r2SCAN predicts that a Ti<sub>Al</sub> center in wurtzite aluminum nitride (charge +1, atom: Al with 4 N at 1.88 to 1.92 Å, 3.1 Å from the defect) has a Bader charge of Al (ground state) of 2.40 e and a change in the Bader charge of Al (from the perfect crystal) of 0.00 e.